Calculated properties

- Mg in place of Ga at the interface of TiN(111) on GaN(10-10), 3.03×10¹⁴ per cm²: r²SCAN (remark: a lone dopant may differ; an idealized interface; this method failed its lab check on Si and Ge) electron barrier 1.50 eV, hole barrier 0.85 eV
- NiSi2(110) contact to ZrS3 monolayer: r2SCAN+rVV10 unrelaxed work of separation 0.616 J/m², spacing 2.751 Å, work function of the contact 4.733 eV, change of vacuum level on adding the sheet -0.024 eV
- P-4m2 InGaSb2(112) [zincblende (110)] on I-42d CuInTe2(110), fit 2: r2SCAN+rVV10 (remark: not checked against measurements) valence offset (film less substrate) 0.20 eV, conduction offset (film less substrate) -0.23 eV
- 4H-SiC with an a-Zr0.6Al0.4O1.1N0.47 overlayer: dielectric-dependent PBE0 (remark: a learned potential made the glass) calculated insulator gap 4.070 eV